Relaxed structures from a DFT study of the reaction (CH3)3CNH2* → (CH3)3CNH* + H* on Mo(110) precovered with 5.3 I per nm²

They can include metastable forms and reference structures, such as a clean host or a free molecule. Learned potentials proposed many of the starting structures, and made any amorphous part.

A slab (I6Mo64), relaxed in rev-vdW-DF2 with the first 32 atoms held:
70
Lattice="10.9074 0 0 -3.6358 10.2836 0 0 0 25" pbc="T T F"
Mo 0 0 6
Mo 2.727 0 6
Mo 5.454 0 6
Mo 8.181 0 6
Mo -0.909 2.571 6
Mo 1.818 2.571 6
Mo 4.545 2.571 6
Mo 7.272 2.571 6
Mo -1.818 5.142 6
Mo 0.909 5.142 6
Mo 3.636 5.142 6
Mo 6.363 5.142 6
Mo -2.727 7.713 6
Mo 0 7.713 6
Mo 2.727 7.713 6
Mo 5.454 7.713 6
Mo 0.909 1.285 8.226
Mo 3.636 1.285 8.226
Mo 6.363 1.285 8.226
Mo 9.089 1.285 8.226
Mo 0 3.856 8.226
Mo 2.727 3.856 8.226
Mo 5.454 3.856 8.226
Mo 8.181 3.856 8.226
Mo -0.909 6.427 8.226
Mo 1.818 6.427 8.226
Mo 4.545 6.427 8.226
Mo 7.272 6.427 8.226
Mo -1.818 8.998 8.226
Mo 0.909 8.998 8.226
Mo 3.636 8.998 8.226
Mo 6.363 8.998 8.226
Mo -0.908 2.584 10.439
Mo 1.811 2.556 10.442
Mo 0.908 5.128 10.439
Mo -1.812 5.157 10.442
Mo 5.451 7.727 10.438
Mo 1.82 10.269 10.438
Mo 0.003 0.006 10.479
Mo 2.727 0.002 10.458
Mo 8.185 0.006 10.485
Mo 4.557 2.582 10.46
Mo 7.27 2.575 10.468
Mo 3.637 5.138 10.469
Mo 6.35 5.131 10.46
Mo -2.726 7.71 10.458
Mo -0.002 7.707 10.479
Mo 2.723 7.707 10.486
Mo 3.662 1.244 12.614
Mo 6.31 1.305 12.587
Mo 0.826 1.355 12.603
Mo 8.214 3.83 12.558
Mo 0.001 3.857 12.611
Mo 2.694 3.882 12.558
Mo -0.827 6.36 12.603
Mo 4.597 6.407 12.588
Mo 7.245 6.468 12.614
Mo 0.891 9.039 12.595
Mo 6.381 8.957 12.595
Mo 9.106 1.258 12.707
Mo 5.454 3.856 12.739
Mo 1.8 6.455 12.708
Mo -1.818 8.997 12.717
Mo 3.635 8.999 12.711
I 2.174 0.66 14.945
I 7.041 2.778 14.918
I 3.867 4.935 14.919
I -2.172 7.054 14.946
I 1.845 8.196 15.033
I 5.423 9.797 15.033
